1. c-BN, Fe-on-B substitution (Fe_B), charge 0, spin 5/2, about Td symmetry, nucleus: B with 4 N at 1.53 to 1.58 Å, 2.61 Å from the atom with the most spin, mean of 12 alike: PBEsol on HSE06 geometries ¹¹B Fermi contact term A_iso 2.20 MHz, A_dip(¹¹B) (A∥ = A_iso + 2A_dip) 1.25 MHz, boron-11 quadrupole coupling constant (QCC) 0.23 MHz, N↑ − N↓ in the atom's Voronoi cell 0.018 electrons